DFT results

1. the reaction SiHN(C(CH3)(NCH3))(CH3)* → SiN(C(CH3)(NCH3))(CH3)* + H* on Ir(111): harmonic transition-state theory on r2SCAN+rVV10//rev-vdW-DF2 (remark: the same calculation in rev-vdW-DF2 missed its lab check on barriers) log10 of the forward rate constant in s⁻¹ at 200 °C 4.9, log10 of the forward rate constant in s⁻¹ at 300 °C 6.3, log10 of the forward rate constant in s⁻¹ at 400 °C 7.2, log10 of the reverse rate coefficient in s⁻¹ per surface site at 300 °C, for unit coverages of the reacting species 5.4
2. the reaction SiH2Cl2* → SiH2Cl* + Cl* on Mo(321): harmonic transition-state theory on rev-vdW-DF2 (remark: this method missed its lab check on barriers; it probably has a faster way to split; the saddle is mainly another motion than the bond's breaking; further bonds break past the saddle) log10 of the forward rate constant in s⁻¹ at 200 °C 12.6, log10 of the forward rate constant in s⁻¹ at 300 °C 12.6, log10 of the forward rate constant in s⁻¹ at 400 °C 12.7, log10 of the reverse rate coefficient in s⁻¹ per surface site at 300 °C, for unit coverages of the reacting species -17.5, log10 of the reactive uptake coefficient per gas-surface collision at T = 300 °C 0.0
3. reaction Rh(acac)3* → Rh(acac)2* + acac* on Rh(111) precovered with 2.5 CH3 per nm², 1.57 nm² cell, acac: acetylacetonate: harmonic transition-state theory on optB88-vdW//rev-vdW-DF2 (remark: the same calculation in rev-vdW-DF2 missed its lab check on clean surfaces' barriers; the layer rearranges into a higher form than its reference, and a lower one may exist; the search may have missed a lower arrangement of the layer; DFT didn't follow the whole path; the saddle is mainly another motion than the bond's breaking; may be too fast, as any rise to the separated fragments isn't counted) log10 of the forward rate constant in s⁻¹ at 200 °C 3.1, log10 of the forward rate constant in s⁻¹ at 300 °C 5.0, log10 of the forward rate constant in s⁻¹ at 400 °C 6.3
4. reaction Ru(C6H6)(chd)* → Ru(chd)* + C6H6* on Ru(0001) precovered with 10.1 H per nm², 1.59 nm² cell, chd: 1,3-cyclohexadiene: harmonic transition-state theory on RPBE//rev-vdW-DF2 (remark: the search may have missed a lower arrangement of the layer; the path may rise further; only an estimate, as no saddle converged; may be too fast, as any rise to the separated fragments isn't counted; the reactant is unbound in this method, so this means little) log10 of the forward rate constant in s⁻¹ at 200 °C 1.7, log10 of the forward rate constant in s⁻¹ at 300 °C 3.5, log10 of the forward rate constant in s⁻¹ at 400 °C 4.7
5. reaction AlH(N(CH3)2)* → AlH* + N(CH3)2* on Al-terminated θ-CuAl2(001): harmonic transition-state theory on r2SCAN+rVV10//rev-vdW-DF2 (remark: the same calculation in rev-vdW-DF2 missed its lab check on barriers; the surface itself rearranges) log10 of the forward rate constant in s⁻¹ at 200 °C 1.8, log10 of the forward rate constant in s⁻¹ at 300 °C 3.9, log10 of the forward rate constant in s⁻¹ at 400 °C 5.4, log10 of the reverse rate coefficient in s⁻¹ per surface site at 300 °C, for unit coverages of the reacting species 5.6
6. decomposition of the MoO adsorbate to Mo and O adatoms on silicon-terminated tetragonal MoSi2(112): harmonic transition-state theory on RPBE//rev-vdW-DF2 (remark: the saddle has no imaginary mode on a rigid slab; a much lower path may exist) log10 of the forward rate constant in s⁻¹ at 200 °C -2.0, log10 of the forward rate constant in s⁻¹ at 300 °C 0.6, log10 of the forward rate constant in s⁻¹ at 400 °C 2.4, log10 of the reverse rate coefficient in s⁻¹ per surface site at 300 °C, for unit coverages of the reacting species 5.7
7. the reaction Ni(EtCp)* → Ni* + (EtCp)* on Si-terminated NiSi2(111): harmonic transition-state theory on r2SCAN+rVV10//rev-vdW-DF2 (remark: the same calculation in rev-vdW-DF2 missed its lab check on barriers) log10 of the forward rate constant in s⁻¹ at 200 °C 4.5, log10 of the forward rate constant in s⁻¹ at 300 °C 6.0, log10 of the forward rate constant in s⁻¹ at 400 °C 7.0, log10 of the reverse rate coefficient in s⁻¹ per surface site at 300 °C, for unit coverages of the reacting species 8.6
8. reaction AlH2(iPr-amd)* → AlH2* + iPr-amd* on Al/Co-terminated CoAl(110), iPr-amd: N,N'-diisopropylacetamidinate: harmonic transition-state theory on optB88-vdW//rev-vdW-DF2 (remark: the same calculation in rev-vdW-DF2 missed its lab check on barriers; only an estimate, as no saddle converged; further bonds break past the saddle) log10 of the forward rate constant in s⁻¹ at 200 °C -22.7, log10 of the forward rate constant in s⁻¹ at 300 °C -16.4, log10 of the forward rate constant in s⁻¹ at 400 °C -12.0, log10 of the reverse rate coefficient in s⁻¹ per surface site at 300 °C, for unit coverages of the reacting species -3.4, log10 of the reactive uptake coefficient per gas-surface collision at T = 300 °C -1.4